First-principles data

GaSiS<sub>3</sub> [P-31m], at T = 300 K | r2SCAN+rVV10 | Λ<sub>median</sub> of heat-carrying phonons: 55 nm | median phonon group velocity (heat-carrying modes): 3.1 km/s | median τ of heat-carrying phonons: 12 ps
LiNdP4N8 [Pnma], at 600 K | DFT (r2SCAN) | Λ<sub>median</sub> of heat-carrying phonons: 38 nm | median phonon group velocity (heat-carrying modes): 3.6 km/s | median τ of heat-carrying phonons: 9.1 ps
SnEuSbO<sub>6</sub> [P312], at T = 600 K | DFT (r2SCAN) | Λ<sub>median</sub> of heat-carrying phonons: 17 nm | median phonon group velocity (heat-carrying modes): 2.7 km/s | median τ of heat-carrying phonons: 5.8 ps
Ba<sub>5</sub>As<sub>3</sub>O<sub>12</sub>Cl [P6<sub>3</sub>/m], at T = 300 K | DFT (r2SCAN) | Λ<sub>median</sub> of heat-carrying phonons: 22 nm | median phonon group velocity (heat-carrying modes): 2.2 km/s | median τ of heat-carrying phonons: 9.8 ps
ZnHo<sub>2</sub>S<sub>4</sub> [Pnma], at T = 600 K | DFT (r2SCAN) | Λ<sub>median</sub> of heat-carrying phonons: 52 nm | median phonon group velocity (heat-carrying modes): 2.1 km/s | median τ of heat-carrying phonons: 24 ps
AlGaMgTe<sub>4</sub> [I-4], at T = 300 K | r2SCAN+rVV10 | Λ<sub>median</sub> of heat-carrying phonons: 72 nm | median phonon group velocity (heat-carrying modes): 1.7 km/s | median τ of heat-carrying phonons: 39 ps
Y<sub>3</sub>NS<sub>3</sub> [Pnma], at T = 600 K | DFT (r2SCAN) | Λ<sub>median</sub> of heat-carrying phonons: 9.4 nm | median phonon group velocity (heat-carrying modes): 2.5 km/s | median τ of heat-carrying phonons: 3.4 ps
FeAs4 [C2/m], at 300 K | DFT (r2SCAN) | Λ<sub>median</sub> of heat-carrying phonons: 68 nm | median phonon group velocity (heat-carrying modes): 2.8 km/s | median τ of heat-carrying phonons: 24 ps
Mg2MnTe3 [Cc], at 300 K | r2SCAN+rVV10 | Λ<sub>median</sub> of heat-carrying phonons: 180 nm | median phonon group velocity (heat-carrying modes): 1.9 km/s | median τ of heat-carrying phonons: 96 ps
Zn<sub>5</sub>TeSe<sub>4</sub> [I-4m2], at T = 600 K | DFT (r2SCAN) | Λ<sub>median</sub> of heat-carrying phonons: 49 nm | median phonon group velocity (heat-carrying modes): 2.1 km/s | median τ of heat-carrying phonons: 23 ps
GaOCl [Pmmn], at T = 600 K | r2SCAN+rVV10 | Λ<sub>median</sub> of heat-carrying phonons: 24 nm | median phonon group velocity (heat-carrying modes): 3.3 km/s | median τ of heat-carrying phonons: 7.9 ps
PdTa<sub>2</sub>Se<sub>2</sub>S<sub>4</sub> [C2/m], at T = 300 K | r2SCAN+rVV10 | Λ<sub>median</sub> of heat-carrying phonons: 120 nm | median phonon group velocity (heat-carrying modes): 2.8 km/s | median τ of heat-carrying phonons: 38 ps
Sc<sub>4</sub>GeTe<sub>4</sub> [C2/m], at T = 300 K | r2SCAN+rVV10 | Λ<sub>median</sub> of heat-carrying phonons: 61 nm | median phonon group velocity (heat-carrying modes): 2.1 km/s | median τ of heat-carrying phonons: 25 ps
Y3CrO6 [R-3], at 600 K | r2SCAN+U | Λ<sub>median</sub> of heat-carrying phonons: 48 nm | median phonon group velocity (heat-carrying modes): 3.5 km/s | median τ of heat-carrying phonons: 12 ps
In<sub>2</sub>Cs<sub>3</sub>Cl<sub>9</sub> [R-3c], at T = 300 K | r2SCAN+rVV10 | Λ<sub>median</sub> of heat-carrying phonons: 11 nm | median phonon group velocity (heat-carrying modes): 1.5 km/s | median τ of heat-carrying phonons: 6.4 ps
LaCrO3 [Pnma], at 600 K | r2SCAN+U | Λ<sub>median</sub> of heat-carrying phonons: 22 nm | median phonon group velocity (heat-carrying modes): 3.3 km/s | median τ of heat-carrying phonons: 6.0 ps